When a neutral B monovacancy in rhombohedral MgB [R-3m] (supercell size: 52 atoms) is calculated with r2SCAN meta-GGA, the mean radial displacement of the defect's first coordination shell (positive outward) is 0.231 Å and the maximum atomic displacement in the host lattice is 0.231 Å. When a neutral Cu monovacancy (next to 12 Cu) in cubic Cu$_{7}$Si [Fm-3m] (supercell size: 32 atoms) is calculated with r2SCAN meta-GGA, the mean radial displacement of the defect's first coordination shell (positive outward) is -0.022 Å and the maximum atomic displacement in the host lattice is 0.022 Å.